Relaxed structures from a DFT study of interstitial H in amorphous In-Si oxide (In:Si = 14:1)

They can include metastable forms and reference structures, such as a clean host or a free molecule. Learned potentials proposed many of the starting structures, and made any amorphous part.

A periodic cell (HIn56O92Si4, charge +1), relaxed in r2SCAN:
153
Lattice="12.6699 0 0 0 12.6699 0 0 0 12.6699" pbc="T T T"
O 10.79 1.638 0.114
H 7.054 5.913 0.118
O 8.655 10.93 0.12
In 1.586 3.784 0.243
In 2.943 7.633 0.225
In 4.983 4.436 0.331
O 6.972 5.029 0.513
O 8.432 7.107 0.707
O 3.215 10.027 0.725
O 12.46 4.857 0.784
In 8 9.09 0.874
O 7.96 2.009 1.006
O 3.947 6.023 1.195
O 12.439 9.943 1.212
In 10.651 11.198 1.393
O 5.017 2.73 1.514
In 1.483 11.018 1.717
O 9.792 4.094 1.844
O 12.575 12.558 1.789
O 1.691 7.451 1.919
In 12.345 7.994 1.86
In 4.968 9.924 1.856
O 1.625 2.81 2.044
In 8.165 5.394 2.145
In 9.862 1.767 2.189
O 9.658 9.547 2.358
O 2.634 0.281 2.603
In 6.693 2.235 2.648
O 10.968 6.706 2.606
O 6.906 9.608 2.596
O 9.545 12.405 2.598
In 3.465 2.323 2.822
O 4.955 11.696 2.959
In 11.539 4.726 3.075
In 3.137 6.348 3.061
O 4.469 8.16 3.095
In 0.545 1.304 3.236
O 11.559 2.573 3.192
O 6.983 4.154 3.529
O 7.893 6.829 3.534
O 2.617 10.57 3.47
In 8.363 10.868 3.644
Si 3.505 11.966 3.584
O 3.573 4.364 3.747
In 9.661 7.885 3.715
O 8.488 1.946 3.84
O 12.649 9.024 3.788
O 5.206 1.854 4.08
O 0.603 5.516 4.073
In 6.433 8.13 4.185
O 1.932 2.073 4.742
In 3.343 9.076 4.738
O 0.467 12.357 4.69
O 10.15 5.149 4.834
O 7.316 12.241 4.768
O 8.257 9.127 4.917
In 8.69 3.726 4.961
In 5.238 3.814 5.022
In 1.76 4.114 5.079
O 2.692 7.08 5.095
In 0.447 7.45 5.066
In 12.193 10.604 5.094
O 3.58 12.412 5.144
O 10.043 11.331 5.225
O 5.3 9.5 5.298
O 10.775 8.043 5.446
In 9.022 0.565 5.508
In 5.591 0.291 5.63
O 5.725 6.598 5.695
O 1.528 9.475 5.95
O 9.881 2.354 6.114
In 1.671 0.428 6.224
O 6.998 4.284 6.205
O 3.502 4.559 6.349
In 9.585 9.601 6.508
In 10.349 6.315 6.626
O 5.097 2.199 6.655
O 0.558 3.768 6.781
Si 6.732 5.812 6.769
In 3.892 6.596 6.966
O 12.626 6.894 6.982
O 8.125 6.562 7.065
O 11.655 10.261 7.149
O 7.69 0.808 7.197
In 11.481 2.669 7.344
In 5.816 9.608 7.254
O 12.494 0.762 7.431
O 3.628 8.827 7.382
Si 2.252 9.763 7.391
O 5.492 11.661 7.4
O 2.434 11.357 7.522
O 7.944 10.016 7.733
In 3.418 3.086 7.771
O 2.581 1.24 7.949
O 10.948 4.836 7.988
O 5.718 5.728 8.038
O 10.058 8.004 8.046
In 6.532 2.29 8.165
In 0.547 5.28 8.258
In 12.047 8.458 8.452
In 11.722 11.822 8.589
In 7.425 11.982 8.598
O 2.735 6.19 8.674
O 1.368 9.246 8.653
In 3.954 12.343 8.734
O 7.768 3.661 8.948
In 8.156 7.905 8.917
O 6.112 8.354 8.902
O 1.794 3.689 9.23
O 9.675 12.131 9.325
O 5.763 0.75 9.423
O 10.75 2.562 9.354
O 4.739 3.361 9.364
In 9.643 4.348 9.597
O 0.213 6.843 9.655
In 1.264 1.69 9.773
In 6.474 4.922 9.927
In 2.291 7.862 9.888
O 11.542 9.979 9.891
O 8.332 6.068 10.103
O 4.077 10.684 10.052
O 12.351 0.361 10.212
In 3.297 4.806 10.344
O 7.21 10.87 10.324
O 2.99 0.621 10.507
In 10.205 1.087 10.669
In 5.543 9.306 10.654
O 8.799 8.655 10.827
In 9.518 10.573 10.79
In 4.718 1.775 11.08
O 3.937 8.045 11.116
O 10.851 5.303 11.183
O 5.059 5.566 11.181
O 8.143 0.892 11.34
O 6.405 2.925 11.615
O 9.042 3.329 11.558
O 0.612 2.391 11.708
In 0.004 6.393 11.719
In 9.59 6.945 11.696
O 1.276 8.345 11.691
In 12.56 9.892 11.731
O 1.953 5.65 11.782
In 3.365 11.535 11.802
O 3.452 3.314 11.944
O 11.098 11.533 12.044
Si 7.844 2.348 12.072
In 6.913 11.899 12.11
O 1.326 11.552 12.246
O 5.059 0.041 12.356
In 12.641 0.528 12.421
O 11.385 7.891 12.444
In 10.86 3.761 12.655
O 6.085 9.764 12.655

A periodic cell (HIn56O92Si4, charge +1), relaxed in r2SCAN:
153
Lattice="12.6699 0 0 0 12.6699 0 0 0 12.6699" pbc="T T T"
In 10.843 3.799 0.025
O 10.757 1.659 0.112
O 6.145 9.897 0.075
O 8.691 10.984 0.182
In 1.603 3.773 0.27
In 5.074 4.428 0.32
In 2.912 7.611 0.257
O 8.316 7.068 0.618
O 7.159 4.093 0.701
O 3.232 10.008 0.73
O 12.476 4.859 0.762
O 7.798 1.65 0.948
In 7.997 9.099 0.899
O 4.095 6.061 1.203
O 12.497 9.902 1.207
In 10.684 11.168 1.428
O 4.868 2.7 1.479
In 1.487 11.044 1.716
O 12.554 12.549 1.777
O 9.757 4.071 1.874
O 1.706 7.399 1.948
In 12.354 7.969 1.881
In 4.982 9.951 1.877
In 8.072 5.401 1.977
O 1.587 2.821 2.08
In 9.8 1.735 2.178
O 9.662 9.504 2.36
In 6.637 2.386 2.549
O 2.608 0.277 2.615
O 10.939 6.69 2.551
O 6.908 9.602 2.641
O 9.594 12.375 2.671
In 3.418 2.32 2.883
O 4.938 11.703 2.999
In 11.479 4.711 3.1
In 3.214 6.344 3.068
O 4.465 8.173 3.102
In 0.495 1.305 3.23
O 11.503 2.551 3.204
O 7.845 6.833 3.401
O 2.602 10.579 3.478
O 6.897 4.229 3.583
Si 3.482 11.976 3.608
In 9.632 7.819 3.717
In 8.368 10.838 3.673
O 8.412 1.98 3.797
O 3.534 4.379 3.788
O 12.65 9.025 3.794
O 5.211 1.892 4.066
O 0.524 5.514 4.105
In 6.422 8.103 4.199
In 3.316 9.073 4.716
O 0.445 12.352 4.681
O 1.888 2.092 4.751
O 10.08 5.203 4.819
O 7.297 12.191 4.81
In 8.629 3.762 4.918
O 8.243 9.079 4.946
In 5.224 3.849 5.033
In 1.705 4.137 5.1
O 2.678 7.09 5.111
In 0.426 7.449 5.071
In 12.156 10.607 5.101
O 10.013 11.323 5.245
O 3.557 12.446 5.16
O 10.764 8.053 5.431
O 5.259 9.417 5.361
In 8.98 0.588 5.46
In 5.58 0.337 5.615
O 5.678 6.542 5.67
O 1.532 9.491 5.939
O 9.826 2.374 6.069
In 1.607 0.469 6.229
O 6.984 4.287 6.266
O 3.411 4.62 6.398
In 9.571 9.607 6.53
O 5.04 2.246 6.647
In 10.307 6.348 6.621
O 0.493 3.752 6.793
Si 6.71 5.833 6.771
In 3.852 6.62 7.01
O 8.085 6.632 7.028
O 12.614 6.903 6.982
O 7.634 0.849 7.171
O 11.648 10.268 7.165
In 11.404 2.661 7.329
In 5.823 9.641 7.284
O 12.416 0.76 7.401
Si 2.192 9.815 7.385
O 5.457 11.675 7.423
O 3.59 8.898 7.519
O 2.383 11.408 7.518
In 3.367 3.111 7.775
O 7.932 10.068 7.775
O 10.859 4.835 7.941
O 2.507 1.28 7.972
In 6.503 2.348 8.141
O 5.726 5.824 8.065
O 10.039 8.033 8.051
In 0.406 5.265 8.265
In 12.055 8.442 8.5
In 11.682 11.838 8.615
In 7.423 12.059 8.618
O 1.329 9.302 8.661
In 3.901 12.331 8.729
O 7.776 3.685 8.93
O 2.877 6.456 8.871
In 8.142 7.926 8.923
O 6.105 8.456 8.998
O 1.746 3.774 9.234
O 4.688 3.486 9.332
O 5.657 0.806 9.359
O 10.76 2.628 9.374
O 9.649 12.189 9.368
In 9.63 4.4 9.621
O 0.009 6.759 9.629
In 1.228 1.722 9.779
In 2.819 8.367 9.82
In 6.467 4.925 9.911
O 11.522 9.987 9.91
O 8.316 6.11 10.085
O 3.944 10.459 10.088
O 12.315 0.399 10.204
In 3.238 4.895 10.34
O 7.237 11.089 10.432
O 2.973 0.573 10.482
In 10.053 1.225 10.682
In 5.795 9.532 10.746
In 9.539 10.626 10.843
O 8.736 8.72 10.868
In 4.668 1.799 11.04
O 10.829 5.337 11.213
O 5.087 5.676 11.199
H 4.773 6.968 11.24
O 8.031 1.172 11.262
O 4.324 7.959 11.314
O 6.3 3.041 11.432
O 1.51 8.434 11.506
O 9.021 3.442 11.624
In 0.051 6.38 11.648
O 0.661 2.363 11.733
In 9.593 6.986 11.687
In 12.624 9.854 11.715
In 3.38 11.546 11.835
O 3.46 3.393 11.898
O 2.002 5.703 11.896
O 11.145 11.477 12.082
Si 7.698 2.664 12.235
O 5.07 0.056 12.282
O 1.341 11.564 12.252
In 7.076 12.219 12.272
In 12.585 0.509 12.388
O 11.484 7.906 12.394

A periodic cell (HIn56O92Si4, charge +1), relaxed in HSE06:
153
Lattice="12.6699 0 0 0 12.6699 0 0 0 12.6699" pbc="T T T"
In 10.799 3.823 0.044
O 10.77 1.681 0.093
O 6.137 9.856 0.064
In 1.601 3.732 0.243
In 2.884 7.492 0.219
O 8.672 10.979 0.152
In 5.079 4.418 0.295
O 7.163 4.183 0.635
O 12.491 4.833 0.647
O 8.352 7.112 0.63
O 3.244 10.107 0.746
In 7.989 9.123 0.917
O 7.852 1.763 1.007
O 4.101 6.036 1.204
O 12.523 9.9 1.238
In 10.706 11.163 1.445
O 4.896 2.728 1.502
In 1.507 11.076 1.691
O 12.574 12.563 1.764
O 9.757 4.126 1.888
O 1.73 7.373 1.946
In 12.393 7.969 1.899
In 4.979 9.974 1.868
In 8.053 5.425 1.972
O 1.603 2.829 2.072
In 9.793 1.738 2.182
O 9.657 9.529 2.359
O 2.614 0.296 2.625
In 6.64 2.389 2.583
O 10.987 6.704 2.596
O 6.903 9.652 2.638
O 9.591 12.376 2.642
In 3.423 2.339 2.87
O 4.918 11.691 3.042
In 3.257 6.352 3.071
O 4.478 8.191 3.098
In 0.497 1.32 3.217
O 11.501 2.563 3.168
In 11.425 4.717 3.184
O 7.845 6.87 3.379
O 2.572 10.591 3.488
O 6.905 4.229 3.575
Si 3.457 11.98 3.621
In 9.636 7.846 3.696
In 8.369 10.874 3.68
O 8.421 1.977 3.818
O 3.539 4.39 3.806
O 12.628 9.008 3.841
O 5.194 1.904 4.071
O 0.492 5.491 4.153
In 6.431 8.141 4.191
In 3.317 9.08 4.702
O 0.426 12.368 4.688
O 1.857 2.101 4.753
O 10.052 5.186 4.845
O 7.296 12.228 4.831
In 8.612 3.751 4.93
O 8.247 9.11 4.918
In 5.225 3.844 5.036
In 1.699 4.13 5.117
O 2.684 7.095 5.098
In 0.428 7.432 5.086
In 12.171 10.617 5.119
O 10.009 11.337 5.25
O 3.532 12.46 5.169
O 10.719 8.032 5.434
O 5.247 9.409 5.371
In 8.981 0.592 5.499
In 5.548 0.325 5.59
O 5.675 6.575 5.666
O 1.559 9.49 5.94
O 9.834 2.378 6.065
In 1.582 0.481 6.231
O 6.973 4.318 6.237
O 3.41 4.596 6.406
In 9.575 9.6 6.509
In 10.288 6.351 6.63
O 5.093 2.228 6.655
O 0.453 3.76 6.794
Si 6.701 5.854 6.756
In 3.848 6.608 7.001
O 8.076 6.642 7.031
O 12.602 6.908 6.987
O 11.638 10.279 7.168
O 7.728 0.837 7.256
In 11.388 2.652 7.346
In 5.812 9.637 7.285
O 12.402 0.757 7.407
Si 2.21 9.805 7.388
O 5.47 11.675 7.41
O 3.601 8.886 7.53
O 2.393 11.395 7.53
O 7.932 10.053 7.738
In 3.402 3.087 7.774
O 2.517 1.274 7.952
O 10.837 4.85 7.952
O 5.714 5.831 8.043
O 10.042 8.043 8.046
In 6.526 2.298 8.174
In 0.379 5.255 8.258
In 12.052 8.439 8.509
O 1.334 9.273 8.645
In 11.679 11.839 8.631
In 7.442 12.005 8.602
In 3.913 12.316 8.72
O 7.745 3.694 8.927
O 2.894 6.445 8.864
In 8.153 7.934 8.919
O 6.127 8.471 8.997
O 1.75 3.754 9.215
O 4.691 3.471 9.332
O 5.655 0.785 9.366
O 10.702 2.628 9.361
O 9.661 12.177 9.423
In 9.6 4.411 9.617
O 0.015 6.741 9.629
In 1.257 1.698 9.774
In 2.798 8.338 9.815
In 6.448 4.946 9.882
O 11.564 9.985 9.924
O 8.291 6.121 10.077
O 3.941 10.452 10.089
O 12.315 0.412 10.189
In 3.233 4.867 10.321
O 7.212 11.052 10.4
O 2.996 0.56 10.458
In 10.018 1.252 10.695
In 5.764 9.515 10.741
O 8.8 8.721 10.826
In 9.581 10.616 10.863
In 4.676 1.783 11.039
O 10.777 5.35 11.21
O 5.068 5.656 11.174
H 4.751 6.972 11.218
O 8.025 1.164 11.336
O 4.303 7.938 11.307
O 6.291 3.015 11.455
O 1.536 8.432 11.513
O 9.018 3.428 11.609
In 0.025 6.333 11.638
O 0.734 2.291 11.726
In 9.591 7.004 11.687
In 12.642 9.827 11.74
In 3.369 11.547 11.816
O 3.468 3.381 11.894
O 1.999 5.682 11.864
O 11.159 11.441 12.111
O 1.329 11.556 12.225
In 7.054 12.173 12.202
O 5.072 0.041 12.273
Si 7.693 2.694 12.264
In 12.57 0.491 12.364
O 11.523 7.886 12.411

A periodic cell (HIn56O92Si4, charge +1), relaxed in r2SCAN:
153
Lattice="12.6699 0 0 0 12.6699 0 0 0 12.6699" pbc="T T T"
O 10.783 1.677 0.12
O 8.658 10.919 0.098
In 2.829 7.478 0.189
In 1.682 3.962 0.34
In 4.931 4.355 0.359
H 6.53 6.304 0.501
O 8.421 7.051 0.692
O 3.207 10.142 0.726
O 12.49 4.958 0.79
In 8.003 9.061 0.835
O 7.972 2.062 1.045
O 3.296 5.522 1.141
O 6.289 5.669 1.19
O 12.416 10.004 1.169
In 10.623 11.228 1.354
O 5.02 2.659 1.539
In 1.478 11.053 1.722
O 9.789 4.151 1.82
In 12.312 8.052 1.81
In 4.944 9.868 1.829
O 12.557 12.594 1.797
O 1.687 7.588 1.93
O 1.625 2.774 2.035
In 8.118 5.383 2.126
In 9.868 1.786 2.187
O 9.639 9.547 2.32
O 2.651 0.258 2.614
O 6.887 9.527 2.562
O 9.508 12.412 2.565
In 6.696 2.185 2.694
O 11.021 6.747 2.661
In 3.457 2.305 2.853
O 4.436 8.03 3.004
O 4.968 11.633 2.964
In 11.546 4.759 3.072
In 2.978 6.263 3.065
In 0.539 1.323 3.249
O 11.557 2.609 3.176
O 2.615 10.548 3.471
O 7.008 4.112 3.568
O 7.957 6.763 3.606
In 8.321 10.853 3.609
Si 3.522 11.933 3.587
In 9.663 7.909 3.71
O 8.521 1.939 3.848
O 3.583 4.331 3.791
O 12.609 9.054 3.767
O 0.693 5.526 4.01
O 5.205 1.841 4.112
In 6.427 8.036 4.132
In 3.33 9.018 4.672
O 7.302 12.246 4.726
O 0.476 12.357 4.674
O 1.925 2.065 4.761
O 10.214 5.116 4.867
O 8.233 9.131 4.893
In 8.715 3.727 4.968
In 5.253 3.825 5.034
In 0.412 7.469 5.035
In 1.76 4.101 5.116
O 2.67 7.061 5.098
In 12.177 10.624 5.086
O 3.594 12.394 5.144
O 10.028 11.328 5.195
O 5.289 9.388 5.257
In 9.022 0.553 5.487
O 10.76 8.056 5.452
In 5.596 0.289 5.645
O 5.717 6.507 5.67
O 1.524 9.459 5.929
In 1.668 0.417 6.229
O 9.853 2.342 6.15
O 7.023 4.246 6.259
O 3.49 4.557 6.382
In 9.563 9.609 6.487
In 10.348 6.319 6.636
O 5.086 2.204 6.665
O 0.52 3.783 6.78
Si 6.737 5.79 6.777
O 12.608 6.889 6.948
In 3.886 6.596 6.954
O 7.642 0.788 7.146
O 8.118 6.569 7.055
O 11.64 10.285 7.14
In 5.795 9.594 7.218
O 12.447 0.749 7.367
In 11.462 2.664 7.369
O 3.634 8.828 7.368
Si 2.254 9.756 7.364
O 5.471 11.641 7.402
O 2.432 11.352 7.506
O 7.918 10.014 7.711
In 3.427 3.066 7.782
O 2.559 1.234 7.968
O 10.934 4.832 8.007
O 10.042 8.025 8.047
In 6.56 2.314 8.126
O 5.729 5.746 8.054
In 0.539 5.298 8.251
In 12.039 8.494 8.413
O 1.371 9.246 8.632
In 11.732 11.86 8.585
In 7.405 11.982 8.579
O 2.738 6.217 8.669
In 3.937 12.345 8.739
In 8.135 7.92 8.907
O 6.089 8.374 8.908
O 7.757 3.633 9.03
O 1.81 3.714 9.208
O 9.671 12.14 9.312
O 5.771 0.777 9.401
O 10.718 2.543 9.387
O 4.766 3.391 9.368
In 9.636 4.336 9.617
O 0.171 6.888 9.606
In 1.304 1.771 9.875
In 6.468 4.951 9.945
In 2.258 7.863 9.899
O 11.548 10.022 9.877
O 8.323 6.077 10.082
O 4.052 10.705 10.082
O 12.399 0.418 10.216
In 3.321 4.829 10.32
O 7.215 10.889 10.313
O 3.022 0.662 10.521
In 10.228 1.039 10.702
In 5.502 9.31 10.66
O 8.77 8.657 10.834
In 9.517 10.565 10.761
In 4.771 1.812 11.058
O 10.858 5.311 11.164
O 3.902 8.029 11.175
O 5.071 5.568 11.252
O 8.143 0.967 11.359
O 9.022 3.453 11.648
O 1.899 5.753 11.595
O 6.42 3.042 11.731
In 12.613 6.455 11.663
In 9.562 6.928 11.678
O 1.226 8.398 11.681
In 12.59 10.014 11.698
O 0.602 2.535 11.785
In 3.381 11.604 11.833
O 3.432 3.306 11.886
O 11.067 11.631 12.002
Si 7.87 2.408 12.115
In 6.933 11.913 12.099
O 1.319 11.642 12.245
O 5.106 0.094 12.34
O 11.328 7.916 12.443
In 0.005 0.638 12.466
In 10.943 3.784 12.649
O 6.087 9.757 12.636

A periodic cell (HIn56O92Si4, charge +1), relaxed in HSE06:
153
Lattice="12.6699 0 0 0 12.6699 0 0 0 12.6699" pbc="T T T"
In 10.787 3.802 0.012
O 10.776 1.674 0.092
H 7.042 5.947 0.126
O 8.625 10.933 0.112
In 1.563 3.751 0.234
In 2.908 7.489 0.18
In 4.987 4.418 0.306
O 6.948 5.069 0.523
O 12.448 4.841 0.706
O 8.398 7.151 0.684
O 3.213 10.15 0.743
In 7.967 9.12 0.902
O 7.957 2.035 1.028
O 3.966 5.994 1.207
O 12.459 9.941 1.245
In 10.659 11.185 1.416
O 5.008 2.761 1.544
In 1.488 11.063 1.693
O 12.579 12.579 1.78
O 9.764 4.148 1.867
O 1.71 7.414 1.915
In 12.38 7.993 1.879
In 4.945 9.96 1.851
O 1.627 2.831 2.055
In 9.844 1.765 2.195
In 8.125 5.425 2.152
O 9.633 9.574 2.365
O 2.622 0.313 2.623
O 10.991 6.731 2.633
O 6.881 9.672 2.601
O 9.546 12.408 2.586
In 6.683 2.273 2.661
In 3.455 2.35 2.829
O 4.919 11.697 3.009
In 11.476 4.742 3.139
In 3.187 6.365 3.067
O 4.466 8.193 3.094
In 0.53 1.326 3.23
O 11.539 2.589 3.156
O 6.982 4.176 3.538
O 7.875 6.896 3.491
O 2.57 10.595 3.486
Si 3.464 11.982 3.604
In 9.655 7.915 3.701
In 8.35 10.91 3.657
O 8.474 1.954 3.844
O 3.56 4.384 3.779
O 12.619 9.011 3.833
O 5.189 1.884 4.087
O 0.542 5.502 4.129
In 6.426 8.182 4.185
In 3.324 9.092 4.726
O 0.431 12.377 4.704
O 1.877 2.092 4.755
O 10.099 5.156 4.85
O 7.302 12.275 4.802
O 8.245 9.166 4.898
In 8.66 3.726 4.969
In 5.218 3.819 5.041
In 1.734 4.12 5.098
O 2.682 7.093 5.082
In 0.435 7.441 5.082
In 12.193 10.615 5.113
O 10.025 11.355 5.239
O 3.541 12.442 5.158
O 5.266 9.492 5.325
In 9.004 0.579 5.545
O 10.718 8.041 5.451
In 5.548 0.295 5.61
O 5.699 6.625 5.677
O 1.54 9.477 5.957
O 9.872 2.368 6.102
In 1.628 0.447 6.234
O 6.972 4.323 6.191
O 3.478 4.547 6.367
In 9.568 9.611 6.494
In 10.313 6.335 6.633
O 5.127 2.196 6.667
Si 6.705 5.851 6.747
O 0.503 3.792 6.789
In 3.861 6.597 6.96
O 12.601 6.916 6.99
O 8.092 6.596 7.06
O 11.638 10.281 7.154
O 7.758 0.815 7.281
In 5.786 9.62 7.271
O 12.465 0.774 7.448
In 11.447 2.682 7.358
O 3.62 8.817 7.406
Si 2.251 9.757 7.401
O 5.487 11.676 7.393
O 2.428 11.348 7.538
O 7.924 10.019 7.71
In 3.428 3.068 7.776
O 2.572 1.238 7.936
O 10.901 4.867 7.992
O 5.686 5.771 8.013
O 10.042 8.029 8.038
In 6.542 2.27 8.193
In 0.518 5.291 8.252
In 12.024 8.472 8.461
O 1.356 9.224 8.647
In 11.703 11.83 8.607
In 7.419 11.96 8.599
O 2.71 6.188 8.673
In 3.947 12.338 8.73
In 8.149 7.945 8.914
O 6.113 8.394 8.926
O 7.721 3.695 8.956
O 1.779 3.675 9.218
O 10.687 2.599 9.342
O 5.742 0.753 9.423
O 4.725 3.366 9.361
O 9.679 12.135 9.368
In 9.597 4.386 9.598
O 0.184 6.831 9.656
In 1.266 1.68 9.779
In 6.439 4.99 9.883
In 2.263 7.85 9.886
O 11.572 9.995 9.905
O 8.293 6.108 10.093
O 4.071 10.703 10.067
O 12.306 0.399 10.205
In 3.268 4.779 10.335
O 7.196 10.872 10.319
O 2.993 0.625 10.485
In 10.172 1.135 10.656
In 5.502 9.311 10.672
O 8.854 8.681 10.783
In 9.533 10.595 10.82
In 4.711 1.775 11.072
O 3.898 8.051 11.123
O 10.785 5.33 11.193
O 5.023 5.549 11.161
O 8.132 0.908 11.363
O 9.003 3.347 11.566
O 0.666 2.329 11.715
O 6.376 2.912 11.658
In 12.641 6.372 11.711
In 9.575 6.988 11.699
O 1.262 8.315 11.695
O 1.941 5.639 11.777
In 12.565 9.872 11.756
In 3.346 11.565 11.796
O 3.443 3.311 11.945
Si 7.823 2.357 12.094
O 11.099 11.496 12.082
In 6.898 11.901 12.085
O 1.296 11.556 12.214
O 5.057 0.049 12.338
In 12.599 0.515 12.405
O 11.394 7.881 12.468
O 6.064 9.764 12.656

A periodic cell (HIn56O92Si4, charge +1), relaxed in r2SCAN:
153
Lattice="12.6699 0 0 0 12.6699 0 0 0 12.6699" pbc="T T T"
In 10.842 3.799 0.028
O 10.781 1.671 0.103
O 8.638 10.963 0.141
In 2.929 7.546 0.197
In 1.619 3.797 0.256
In 5.05 4.436 0.279
O 8.261 7.056 0.608
O 3.218 10.13 0.728
O 12.486 4.878 0.755
In 7.967 9.085 0.834
H 4.859 1.508 0.89
O 7.896 1.75 0.967
O 6.84 4.229 1.155
O 3.909 5.925 1.19
O 12.439 9.95 1.206
O 4.848 2.346 1.414
In 10.64 11.196 1.393
In 1.482 11.041 1.706
In 12.353 7.995 1.849
O 12.558 12.564 1.78
O 9.756 4.127 1.865
O 1.708 7.455 1.913
In 4.954 9.918 1.854
O 1.633 2.792 2.046
In 8.105 5.479 2.042
In 9.813 1.757 2.17
O 9.631 9.529 2.318
O 2.611 0.25 2.609
In 6.722 2.542 2.563
O 10.96 6.716 2.592
O 6.89 9.578 2.582
O 9.586 12.396 2.655
In 3.399 2.279 2.987
O 4.942 11.671 2.988
In 11.475 4.736 3.125
In 3.138 6.331 3.059
O 4.465 8.131 3.078
In 0.495 1.315 3.223
O 11.523 2.581 3.17
O 7.92 6.852 3.496
O 2.595 10.555 3.498
In 8.339 10.855 3.618
Si 3.487 11.944 3.595
O 3.566 4.352 3.748
In 9.677 7.904 3.719
O 8.469 2.018 3.807
O 6.945 4.256 3.818
O 12.627 9.026 3.78
O 5.256 1.947 4.029
O 0.569 5.53 4.08
In 6.439 8.094 4.179
O 1.899 2.1 4.742
In 3.336 9.051 4.728
O 0.45 12.373 4.685
O 7.322 12.225 4.759
O 10.154 5.165 4.885
O 8.251 9.131 4.914
In 8.669 3.756 5.02
In 5.248 3.874 5.081
In 1.741 4.154 5.093
O 2.681 7.067 5.095
In 0.429 7.466 5.075
In 12.175 10.615 5.084
O 3.578 12.474 5.128
O 10.043 11.331 5.219
O 5.295 9.421 5.311
In 9.022 0.586 5.434
O 10.774 8.067 5.459
In 5.609 0.354 5.568
O 5.723 6.494 5.678
O 1.515 9.461 5.949
O 9.887 2.356 6.104
In 1.648 0.44 6.221
O 7.029 4.239 6.436
O 3.482 4.596 6.362
In 9.572 9.632 6.507
O 5.053 2.23 6.628
In 10.338 6.348 6.653
O 0.559 3.782 6.798
Si 6.738 5.817 6.82
In 3.895 6.625 6.979
O 12.619 6.912 6.995
O 7.672 0.852 7.13
O 8.111 6.624 7.052
O 11.659 10.282 7.149
In 5.823 9.652 7.251
O 12.483 0.786 7.433
In 11.467 2.691 7.352
O 3.62 8.843 7.389
Si 2.241 9.772 7.382
O 5.488 11.695 7.353
O 2.429 11.368 7.49
O 7.942 10.064 7.743
In 3.384 3.106 7.764
O 2.558 1.257 7.938
O 10.942 4.853 8
In 6.569 2.389 8.059
O 5.724 5.828 8.093
O 10.046 8.043 8.058
In 0.539 5.3 8.273
In 12.04 8.487 8.456
In 11.708 11.842 8.586
In 7.413 12.057 8.584
O 2.735 6.229 8.69
O 1.36 9.281 8.659
In 3.95 12.364 8.688
In 8.143 7.965 8.923
O 6.106 8.427 8.922
O 7.781 3.621 9.079
O 1.795 3.718 9.243
O 5.749 0.825 9.319
O 4.733 3.445 9.324
O 9.668 12.158 9.308
O 10.763 2.593 9.381
In 9.653 4.367 9.627
O 0.201 6.869 9.662
In 1.245 1.715 9.77
In 6.507 4.974 9.938
In 2.275 7.902 9.9
O 11.522 10.001 9.896
O 8.355 6.111 10.056
O 4.083 10.755 10.066
O 12.337 0.383 10.209
In 3.319 4.863 10.337
O 7.198 10.971 10.338
O 2.994 0.66 10.475
In 10.196 1.103 10.665
In 5.537 9.372 10.671
In 9.488 10.616 10.792
In 4.72 1.845 10.922
O 8.753 8.699 10.865
O 3.928 8.087 11.13
O 8.132 0.975 11.246
O 10.836 5.322 11.196
O 5.104 5.616 11.204
O 6.372 2.94 11.612
O 0.658 2.392 11.721
O 8.984 3.427 11.672
In 12.655 6.404 11.72
In 9.553 6.958 11.689
O 1.256 8.357 11.709
In 12.552 9.921 11.727
O 1.963 5.691 11.769
In 3.365 11.618 11.809
O 3.49 3.366 11.93
O 11.078 11.556 12.045
Si 7.816 2.375 12.101
In 6.934 12.004 12.146
O 1.312 11.583 12.222
O 5.06 0.187 12.366
In 12.628 0.553 12.421
O 11.348 7.895 12.45
O 6.07 9.854 12.654
